Simulation summary

Within r²SCAN, Pd14AuIn [Amm2] is found to have a net magnetic moment of 0.22 μB per atom.

Within r2SCAN+U, BaYNiO4 [I4mm] is found to have a net magnetic moment of 0.14 μB per atom.

Within r²SCAN, V<sub>14</sub>Cr [P4<sub>2</sub>/mnm, No. 136] is found to have a net magnetic moment of 0.00 μB per atom.

Within r2SCAN+rVV10, Rb2PuZrTe4 [P2/m] is found to have a net magnetic moment of 0.75 μB per atom.